Formula, Symmetry, System, Theory, Remark, Result
"dissociative electron ionisation of an isolated CHI₂ molecule giving neutral CI₂, H⁺ and 2 outgoing electrons", -, -, B2GP-PLYP-D3(BJ)//ωB97X-D3(BJ), not checked against measurements, 0 K thermochemical threshold energy 17.43 eV
polar orthorhombic (Pca21) ZrO2 with Gd on 6.25% of the cation sites and compensating vacancies on 1.56% of the O sites, -, "clamped to the polar phase's (001) plane at +1% biaxial strain, in its own lowest orientation, one quasi-random Zr30Gd2O63 cell", HSE06 on r2SCAN+rVV10 geometries, not checked against measurements, total energy relative to the ferroelectric orthorhombic (Pca2_1) film -5.8 meV per formula unit
non-crystalline In–Ga–Zn oxide with [In]:[Ga]:[Zn] = 3:1:2, -, "Zn atom (bonded to 4 O; 3.18 Å from the defect) at interstitial H (charge -1; as H on metal; nearest metals Ga at 1.6 Å, In at 2.2 Å, Zn at 3.2 Å, Zn at 3.3 Å and Zn at 3.3 Å)", r2SCAN, such values missed their lab check; a learned potential made the glass; usually not the lowest form at this charge, ⁶⁷Zn quadrupole coupling constant (C_Q) -7.3 MHz; EFG asymmetry parameter η 0.52
amorphous SiO₂ surface with an OH density of 4.1 nm⁻², -, "reaction Ru(PhEt)(Et-chd) → Ru(PhEt)* + Et-chd (Ru(PhEt)(Et-chd) = (1-ethyl-1,4-cyclohexadiene)(ethylbenzene)ruthenium) at a full inhibitor layer of butylphosphonic acid (bound by BuPO3H2 + OH* → PC4H10O3* + H2O; 3.4 per nm²), at a gas pressure of 10 Pa, in a 1.45 nm² simulation cell", transition-state theory on optB88-vdW//r2SCAN+rVV10, "not checked against measurements; a spectator ligand has slipped on or left its metal; from a constrained structure, not a true saddle; one patch of a glass that a learned potential made; the constraint may raise the top; the slab has a lower form; the true top may be higher; with estimated vibrations", "lg(r_net / s⁻¹) per site, competing pathways excluded, T = 150 °C -38.5; lg(r_net / s⁻¹) per site, competing pathways excluded, T = 250 °C -31.6; lg(r_net / s⁻¹) per site, competing pathways excluded, T = 350 °C -26.8"
H_i in an m-ZrO₂(010) stack between TiN(001) electrodes with 5.5 O/nm² in excess, -, "inside the monoclinic ZrO₂ film, 10.9 Å off the outer plane of electrode atoms at interface no. 1, 9.2×10¹³ defects per square centimeter", r2SCAN, one site in one model; only one void was searched; not checked against measurements, E_f at the electrode's EF (H₂ molecule reference) 0.87 eV
clean CoO(100), -, "reaction Co* + 2 HCOOH(g) → Co vacancy holding 2 H + Co(HCOO)2(g) at a top Co atom (originally bonded to 5 O), periodic surface cell, 1.42 nm² in area", RPBE//r2SCAN+rVV10, r2SCAN+rVV10 missed its lab check on which materials etch; a structure isn't fully relaxed; its electronic state is in doubt, overall reaction energy per atom removed 0.05 eV
interstitial H near the interface of SiO2 on 4H-SiC(1-100), -, "0.9 Å into the amorphous SiO2 from interface 1, bonded to 1 O at charge +1, bonded to 1 O at charge -1", TASK, "one site in one model; a metastable level in HSE06; the H stays a proton, with its electrons on the stack's own atoms; the same calculation in HSE06 missed its lab check", position of the +1/0 charge transition level relative to the valence-band maximum of 4H-SiC 0.92 eV; position of the 0/-1 charge transition level relative to the valence-band maximum of 4H-SiC 1.23 eV
β-phase Si₃N₄(0001) with surface group densities of 6.0 nm⁻² (NH₂) and 6.0 nm⁻² (NH), -, "reaction Mo(CO)6 → Mo(CO)5* + CO (neutral ligand's displacement), slab model with a 1.50 nm² lateral cell", RPBE//r2SCAN+rVV10, not checked against measurements, "transition-state energy relative to the adsorbed state 1.73 eV; ΔE‡ measured from the infinitely separated reactants 1.98 eV; reverse reaction barrier relative to the adsorbed product state 0.68 eV; Ea,overall incl. desorption (largest energy increase from any state to a later one) 1.98 eV"
diamond cubic Si, Fd-3m, "Ga on Si's site next to a vacancy of Si, charge 0, spin 1/2, about Cs symmetry, nucleus: Si with 4 Si at 2.35 to 2.37 Å, 5.95 Å from the atom with the most spin, mean of 2 alike", r2SCAN on HSE06 geometries, the isotropic part lacks core polarization, Si-29 contact hyperfine constant -18.0 MHz; ²⁹Si anisotropic hyperfine parameter b (with A∥ = a + 2b) -3.23 MHz
amorphous In-Ga-O with In:Ga = 1:2, -, "O atom (bonded to 1 In and 3 Ga; 3.04 Å from the defect) at an O vacancy (charge 0; the missing O was bonded to 1 In and 3 Ga; nearest metals In at 1.8 Å, Ga at 1.9 Å, Ga at 2.3 Å, Ga at 2.3 Å and Ga at 3.2 Å)", LAK on r2SCAN geometries, such values missed their lab check; a learned potential made the glass, nuclear quadrupole coupling constant C_Q of ¹⁷O -1.27 MHz
gas-phase ion-pair formation e⁻ + GaBr3(NHMe2) → GaBr3⁻ + HNMe2⁺ + e⁻, -, -, PBE0-D3(BJ)//ωB97X-D3(BJ), not checked against measurements, 0 K thermochemical threshold energy 7.51 eV
Yb-doped wurtzite AlN with Yb on 4.17% of cation sites, -, "unstressed, one Al₄₆Yb₂N₄₈ SQS, uniform polarity inversion across the flat-layer hexagonal state", HSE06 on r2SCAN+rVV10 geometries, not checked against measurements, activation barrier for ferroelectric switching 217.5 meV per formula unit
the gas-phase reaction Sb(OH)3 → Sb(OH)2 + OH, -, -, a collision-limit estimate on CCSD(T)//PBE0-D3(BJ), not checked against measurements, "maximum possible log10 k∞ at 200 °C, k∞ in s⁻¹ -23.6; maximum possible log10 k∞ at 300 °C, k∞ in s⁻¹ -16.4; maximum possible log10 k∞ at 400 °C, k∞ in s⁻¹ -11.3"
NO adsorbate on Mo(111), -, -, rev-vdW-DF2, -, "shortest N-Mo distance (adsorbate N, surface Mo) 2.06 angstrom; shortest O-Mo distance (adsorbate O, surface Mo) 2.00 angstrom; adsorbate N–O bond length 1.42 angstrom"
wolfram, "Im-3m, No. 229", "substitutional Zn on the W site at an edge dislocation with a ⟨100⟩ Burgers vector, b = ⟨100⟩, line direction ⟨011⟩, slip plane (011), defect spacing of 8.9 Å along the line", PBEsol, the same calculation in r2SCAN missed its lab check, "segregation energy to the dislocation, sign chosen so that positive means attraction 1.70 eV"
an extra Li atom in densified amorphous SiO2, -, Fermi level at mid-gap, DD-PBE0 on r2SCAN geometries, not checked against measurements; the glass is a bond-switching model, most stable charge state 1 e
iridium, "Fm-3m, No. 225", tellurium replacing iridium at the intrinsic stacking fault on the (111) plane, PBEsol on r2SCAN geometries, not checked against measurements, "E_seg at the site nearest the fault plane, negative for binding -0.309 eV"
rock salt AlN with Sc on 33.3% of the cation sites, -, "stress-free, one quasi-random Al32Sc16N48 cell", r2SCAN+rVV10, this method missed its lab check, "energy difference from the wurtzite phase, E − E_wurtzite 101.9 meV per formula unit"
non-crystalline In–Ga–Zn oxide with [In]:[Ga]:[Zn] = 1:3:2, -, "Zn atom (bonded to 5 O; 3.80 Å from the defect) at interstitial H (charge +1; as a hydroxyl; nearest metals Zn at 2.4 Å, Zn at 2.5 Å, In at 2.6 Å, Zn at 2.7 Å and Zn at 3.0 Å)", HSE06 on r2SCAN geometries, such values missed their lab check; a learned potential made the glass, ⁶⁷Zn quadrupole coupling constant (C_Q) 21.1 MHz
single gas-phase pair of neutral H and Ir atoms, -, "different orbitals for different spins, lowest state found", scalar-relativistic CCSD(T), unlike r2SCAN's, twice the total spin projection (2S_z) at 0.6 Å 2; twice the total spin projection (2S_z) at 0.7 Å 2; twice the total spin projection (2S_z) at 0.8 Å 2
gaseous Al(CH3CH(CH2)CH3)Br2, -, 10 Pa in 100 Pa of N2, unimolecular rate theory on r2SCAN-D4//PBE0-D3(BJ), the same calculation in ωB97M-V missed its lab check on main-group rates, "log₁₀ of the overall single-step unimolecular decomposition rate (s⁻¹) at 100 °C -1.9; log₁₀ of the overall single-step unimolecular decomposition rate (s⁻¹) at 200 °C 1.1; log₁₀ of the overall single-step unimolecular decomposition rate (s⁻¹) at 300 °C 3.1; log₁₀ of the overall single-step unimolecular decomposition rate (s⁻¹) at 400 °C 4.6; T at which k_uni,tot = 0.01 s⁻¹ (one-step decomposition) 95 °C"
Cu3Au-type Ir₃V, -, structure optimized with r2SCAN, PBEsol + Boltzmann transport with a constant relaxation time, the same calculation in r2SCAN missed its lab check on Hall coefficients for a constant mean free path, low-field ordinary Hall constant at 295 K (positive if hole-like) 3.19 ×10⁻¹⁰ m³/C
amorphous Ga₂O₃, -, "O atom (neighbours Ga at 1.82 Å (which has 4 O), Ga at 1.83 Å (4 O), Ga at 1.85 Å (4 O)), melt-quench model no. 3, without defects, 1 eV smearing, energy calibration from the experimental ZnO peak position", LAK with a full core hole on r2SCAN geometries, not checked against measurements; a learned potential made the glass, oxygen K-edge photoabsorption cross section at peak 1 of 2 1.13 Mb; O K-edge absorption cross section at the 2nd of 2 peaks 1.36 Mb
gas-phase dissociative electron attachment e⁻ + HfCp2Me → HfCp2⁻ + CH3, -, -, B2GP-PLYP-D3(BJ)//ωB97X-D3(BJ), not checked against measurements, 0 K thermochemical threshold energy 3.02 eV